Relaxed structures from a DFT study of the reaction H2* → 2 H* on Ir(111) precovered with 7.8 CO per nm²

They can include metastable forms and reference structures, such as a clean host or a free molecule. Learned potentials proposed many of the starting structures, and made any amorphous part.

A slab (C8Ir96O8), relaxed in rev-vdW-DF2 with the first 64 atoms held:
112
Lattice="10.9144 0 0 -5.4572 9.4522 0 0 0 27.5" pbc="T T F"
Ir 1.364 0.788 6
Ir 4.093 0.788 6
Ir 6.822 0.788 6
Ir 9.55 0.788 6
Ir 0 3.151 6
Ir 2.729 3.151 6
Ir 5.457 3.151 6
Ir 8.186 3.151 6
Ir -1.364 5.514 6
Ir 1.364 5.514 6
Ir 4.093 5.514 6
Ir 6.822 5.514 6
Ir -2.729 7.877 6
Ir 0 7.877 6
Ir 2.729 7.877 6
Ir 5.457 7.877 6
Ir 0 0 8.228
Ir 2.729 0 8.228
Ir 5.457 0 8.228
Ir 8.186 0 8.228
Ir -1.364 2.363 8.228
Ir 1.364 2.363 8.228
Ir 4.093 2.363 8.228
Ir 6.822 2.363 8.228
Ir -2.729 4.726 8.228
Ir 0 4.726 8.228
Ir 2.729 4.726 8.228
Ir 5.457 4.726 8.228
Ir -4.093 7.089 8.228
Ir -1.364 7.089 8.228
Ir 1.364 7.089 8.228
Ir 4.093 7.089 8.228
Ir 0 1.575 10.456
Ir 2.729 1.575 10.456
Ir 5.457 1.575 10.456
Ir 8.186 1.575 10.456
Ir -1.364 3.938 10.456
Ir 1.364 3.938 10.456
Ir 4.093 3.938 10.456
Ir 6.822 3.938 10.456
Ir -2.729 6.301 10.456
Ir 0 6.301 10.456
Ir 2.729 6.301 10.456
Ir 5.457 6.301 10.456
Ir -4.093 8.665 10.456
Ir -1.364 8.665 10.456
Ir 1.364 8.665 10.456
Ir 4.093 8.665 10.456
Ir 1.364 0.788 12.684
Ir 4.093 0.788 12.684
Ir 6.822 0.788 12.684
Ir 9.55 0.788 12.684
Ir 0 3.151 12.684
Ir 2.729 3.151 12.684
Ir 5.457 3.151 12.684
Ir 8.186 3.151 12.684
Ir -1.364 5.514 12.684
Ir 1.364 5.514 12.684
Ir 4.093 5.514 12.684
Ir 6.822 5.514 12.684
Ir -2.729 7.877 12.684
Ir 0 7.877 12.684
Ir 2.729 7.877 12.684
Ir 5.457 7.877 12.684
Ir 5.461 0.006 14.884
Ir 8.199 0 14.886
Ir 1.365 2.349 14.891
Ir 4.111 2.367 14.91
Ir 6.814 2.364 14.911
Ir 9.556 2.35 14.886
Ir 0.003 4.733 14.888
Ir 2.753 4.724 14.893
Ir 8.169 4.723 14.894
Ir -1.363 7.078 14.893
Ir 1.368 7.076 14.894
Ir 4.113 7.092 14.915
Ir 6.81 7.091 14.915
Ir -2.735 9.447 14.889
Ir 5.462 4.709 14.956
Ir 5.462 9.441 14.969
Ir 2.738 1.567 17.035
Ir 8.198 1.567 17.041
Ir -1.343 3.949 17.029
Ir 1.366 3.944 17.03
Ir -2.693 6.29 17.044
Ir 2.716 6.294 17.044
Ir -1.34 8.65 17.033
Ir 1.361 8.645 17.029
Ir 5.467 6.296 17.238
Ir 5.467 1.518 17.281
Ir 0.01 1.621 17.292
Ir 4.044 3.922 17.299
Ir 6.886 3.917 17.285
Ir 0.011 6.295 17.31
Ir -4.026 8.669 17.295
Ir 4.05 8.674 17.29
C 5.474 1.212 19.106
C 0.016 1.922 19.118
C 3.747 3.818 19.12
C 7.194 3.817 19.107
C 5.471 6.282 19.089
C -3.715 8.743 19.116
C 3.742 8.746 19.112
C 0.023 6.285 19.154
O 5.481 1.001 20.242
O 7.394 3.739 20.243
O 5.474 6.269 20.244
O 3.547 8.815 20.25
O 0.023 2.115 20.257
O 3.55 3.737 20.257
O 0.036 6.279 20.309
O -3.515 8.813 20.253
